When Cl diffusion along the coincidence interface of Rh(111) with Al-terminated α-Al2O3(0001) (matched at 3:1 surface cells, rotated by 30°, Al2O3 strained by -2.2% and -2.2%) is calculated with PBEsol (remark: the same calculation in r2SCAN missed its lab check; an idealized interface; the cell's two interfaces act on each other across the thin layer), the activation energy for migration of the Cl–vacancy pair on Rh sites along [-101] is 2.13 eV and the activation energy for migration of the Cl–vacancy pair on Rh sites along [1-21] is 2.13 eV.